Computed values

According to a mean-field microkinetic model on RPBE//rev-vdW-DF2 (worse than guessing on published processes), thermal ALD of Mo on Mo(110) from MoI4, then CH3CH(CH3)OH (doses: 10 Pa for 2 s then 100 Pa for 10 s, with 5 s purges) (remark: this model missed its lab check; no growth of Mo; that may be false, as this functional puts deposition too far uphill) has a net GPC (Mo, 100 °C) of 0.0054 atoms/nm².